DFT results

With DFT (PBEsol), we obtain for a neutral hafnium-site vacancy in Co7 Ge6 Hf4 (#229) (34-atom cell, from the pure elements) an E_f of 3.34 eV.
With BLYP, we obtain for a neutral chlorine-site vacancy in caesium tetrachloropalladate(II) (Cs2PdCl4) (#123) (28-atom cell, from the pure elements) (remark: doubtful: it includes the strain energy of another functional's geometry) an E_f of 2.19 eV.
Calculations on a neutral yttrium antisite on the indium site in L12 YIn3 (32-atom cell, In-rich) with DFT (PBE) (remark: doubtful) yield an E_f of 1.81 eV.
Calculations on a neutral oxygen-site vacancy (site 5 of 6) in Hf3 O8 Zr1 (#25) (24-atom cell, from the pure elements) with rSCAN (remark: doubtful: it includes the strain energy of another functional's geometry) yield an E_f of 6.47 eV.
Calculations on a neutral titanium-site vacancy in Ti1 W1 (#221) (32-atom cell, W-rich) with DFT (r2SCAN) yield an E_f of 1.92 eV.
Calculations on a neutral platinum antisite on the yttrium site in yttrium platinum bismuth (YPtBi) (#216) (24-atom cell, from the pure elements) with DFT (PBE) yield an E_f of 4.26 eV.
Calculations on a neutral zirconium-site vacancy (site 2 of 2) in N4 Ti1 Zr3 (#123) (under +0.75% of biaxial strain in the (001) plane, 32-atom cell, from the pure elements) with r2SCAN+SOC (remark: doubtful: it includes the strain energy of another functional's geometry) yield an E_f of 3.13 eV.
With WC, we obtain for a neutral sulfur-site vacancy (site 2 of 2) in Cd5 S2 Se1 Te2 (#8) (30-atom cell, from the pure elements) (remark: doubtful: it includes the strain energy of another functional's geometry) an E_f of 2.85 eV.
Calculations on a neutral nitrogen-site vacancy (site 6 of 6) in Al3 B2 Ga1 N6 (#8) (36-atom cell, from the pure elements) with DFT (PBE) (remark: doubtful: it includes the strain energy of another functional's geometry) yield an E_f of 5.37 eV.
Calculations on a neutral bismuth-site vacancy (site 2 of 3) in nevskite (bismuth monoselenide) (36-atom cell, Bi-rich) with optB88-vdW (remark: doubtful: it includes the strain energy of another functional's geometry) yield an E_f of 1.24 eV.
With DFT-LDA, we obtain for a neutral sulfur-site vacancy (site 1 of 3) in S6 Ti2 Zr1 (#164) (36-atom cell, from the pure elements) (remark: doubtful: it includes the strain energy of another functional's geometry) an E_f of 3.57 eV.
With PW91, we obtain for a neutral scandium antisite on the aluminum site (site 2 of 2) in Al2 Ga3 N6 Sc1 (#156) (36-atom cell, from the pure elements) (remark: doubtful: it includes the strain energy of another functional's geometry) an E_f of -0.12 eV.